Simulation summary

At the HSE06 level, Ta adsorbed on free-standing single-layer 2H-WSe2 (remark: the same atoms are lower as another defect; such sites, shapes and spins missed their lab check) shows a h_Ta above the outer atomic plane (q = 0) of 0.11 Å, a net Bader charge of Ta in the 0 charge state of 1.16 e, a N_↑ − N_↓ (q = -1) of 0.0 Bohr magnetons, a nearest-neighbor Ta–Se distance in charge state -1 of 2.42 Å and a net Bader charge of Ta in the -1 charge state of 1.19 e.